We ran PBEsol on Ba₂SnBi₂ (P4/mbm) and found that its N(E) within ~0.4 eV of EF is 0.487 states/eV per atom.
We ran PBEsol on As substituting for Si in RuNi3Si8 (Fmmm) (1 in 16) and found that its N(E) within ~0.4 eV of EF is 0.221 states/eV per atom.
We ran r2SCAN on a neutral Sc vacancy (next to 2 Pt) in Sc2IrPtIn4 (Amm2) (24-atom cell) and found that its N(E) within ~0.4 eV of EF is 0.455 states/eV per atom.
When a cadmium atom occupying a gallium lattice site (4-fold site) in Sr₂ZnGa₃Al₄ (P-4m2) (1 in 12) is calculated with optB86b-vdW, the N(E) within ~0.4 eV of EF is 0.269 states/eV per atom.
When a silicon atom occupying a gallium lattice site in CrIrGa₂ (Fm-3m) (1 in 16) is calculated with r²SCAN+rVV10, the N(E) within ~0.4 eV of EF is 0.400 states/eV per atom, the spin polarization near the Fermi level is 54.80 %, the total spin moment per cell is 27.23 μ_B and the highest spin magnetic moment among all atomic sites is 3.430 μ_B.
When an iron atom occupying a copper lattice site in Pt₇Cu (Fm-3m) (1 in 4) is calculated with r2SCAN (remark: doubtful), the N(E) within ~0.4 eV of EF is 1.069 states/eV per atom and the total spin moment per cell is 6.265 μ_B.
When a niobium atom occupying a titanium lattice site (13-fold site) in Ti₉In₃O₂ (P-3m1) (1 in 18) is calculated with optB86b-vdW+U, the N(E) within ~0.4 eV of EF is 0.827 states/eV per atom.
We ran vdW-DF-cx on an antimony atom occupying a tellurium lattice site in CuCo₂Te₄ (I4₁/amd) (1 in 16) and found that its N(E) within ~0.4 eV of EF is 0.481 states/eV per atom.
We ran r2SCAN on a neutral molybdenum monovacancy in Nb₂MoN₃ (P-6m2) (48-atom cell) and found that its N(E) within ~0.4 eV of EF is 0.313 states/eV per atom.
When a cadmium atom occupying an indium lattice site in Hf₆PdIn₂ (P-62m) (1 in 6) is calculated with HSE06, the N(E) within ~0.4 eV of EF is 0.687 states/eV per atom.
When a neutral H interstitial in ScPdZn4 (F-43m) (24-atom cell) is calculated with r2SCAN, the N(E) within ~0.4 eV of EF is 0.528 states/eV per atom.
We ran HSE06 on an aluminum atom occupying an indium lattice site in Sr₈MgIn₂ (Immm) (1 in 6) and found that its N(E) within ~0.4 eV of EF is 0.661 states/eV per atom.
We ran r²SCAN+SOC on SrMgIn₃ (I-4m2) and found that its N(E) within ~0.4 eV of EF is 0.246 states/eV per atom.
We ran r2SCAN on a palladium atom occupying a silver lattice site in NiAgCu₂In₂ (P3m1) (1 in 6) and found that its N(E) within ~0.4 eV of EF is 0.345 states/eV per atom.
We ran HSE06 on a neutral Ne interstitial in La2HfZrPt2 (C2/c) (24-atom cell) and found that its N(E) within ~0.4 eV of EF is 0.677 states/eV per atom.
We ran AM05 on a neutral tantalum-on-manganese antisite in Ta₃Mn (Pm-3n) (32-atom cell) and found that its N(E) within ~0.4 eV of EF is 1.062 states/eV per atom.